Calculated properties

crystal  space group  case  method  remark  γ_surf [J/m2]
MgHfZrAg  P4mm  (110) surface, 11.1 Å film  r2SCAN+SOC  doubtful: it includes the strain energy of another functional's geometry  1.63
HgZn2S2Se  #156  (11-20)-oriented surface, film thickness 6.0 Å  PET-MAD-S 1.6+D3(BJ) (machine-learned potential)  -  0.53
PtCu6  I4/mmm  (101) surface, 8.0 Å film  r²SCAN  -  1.89
CuGe2As3  #44  (100)-oriented surface, film thickness 5.9 Å  GGA-PBEsol  -  0.65
Mg4RhNi  P4/mmm  (110) surface, 8.8 Å film  HSE06  doubtful: it includes the strain energy of another functional's geometry  1.25
SrB2C2  #140  (101)-oriented surface, film thickness 8.9 Å  HISS  doubtful: it includes the strain energy of another functional's geometry  1.33
Na2MgSnSe4  I-4  (100) surface, 10.3 Å film  HISS  doubtful: it includes the strain energy of another functional's geometry  0.35
Sr5CaZn4  P4/mmm  (101) surface, 11.3 Å film  r2SCAN+D3(BJ)-ATM  -  0.77
Y2CoZn  #225  (110)-oriented surface, film thickness 12.0 Å  HSE06  doubtful: it includes the strain energy of another functional's geometry  1.21
Cu5In  Cmmm  (100) surface, 3.8 Å film  vdW-DF-C09  doubtful: it includes the strain energy of another functional's geometry  1.78
Nb2TiMoC4  #119  (100)-oriented surface, film thickness 6.6 Å  PET-MAD-S 1.6 (machine-learned potential)  -  1.43
Co2Pd  #189  (10-10)-oriented surface, film thickness 11.7 Å  r²SCAN  -  1.91
SrCa2Au3  #123  (101)-oriented surface, film thickness 6.9 Å  HSE06  doubtful: it includes the strain energy of another functional's geometry  0.69
KBH4  P42/nmc  (100) surface, 4.6 Å film  r²SCAN  -  0.23
K2OsBr6  #12  (001)-oriented surface, film thickness 11.9 Å  r²SCAN  -  0.08
Ni3B  #63  (100)-oriented surface, film thickness 6.8 Å  HSE06  doubtful: it includes the strain energy of another functional's geometry  2.67
Zr8N3O2  #12  (110)-oriented surface, film thickness 11.0 Å  rVV10  doubtful: it includes the strain energy of another functional's geometry  2.00
Ti4Mo  #87  (100)-oriented surface, film thickness 7.2 Å  PET-OMat-S (machine-learned potential)  -  2.09
Mg2Cd3S4Te  #160  (11-20)-oriented surface, film thickness 6.3 Å  GGA-PBEsol  -  0.44
Ag2V3S6Se  #189  (10-10)-oriented surface, film thickness 14.1 Å  r2SCAN+rVV10  -  1.19
BaPt2GeBi  #11  (010)-oriented surface, film thickness 7.0 Å  r²SCAN  -  0.68
Ca2Zr3O8  C2/m  (100) surface, 5.2 Å film  GGA-PBEsol  -  0.76
K3WS4  #217  (001)-oriented surface, film thickness 7.6 Å  GGA-PBEsol  -  0.23
Li3UO4  #139  (100)-oriented surface, film thickness 6.7 Å  MACE-MPA-0 (machine-learned potential)  -  0.43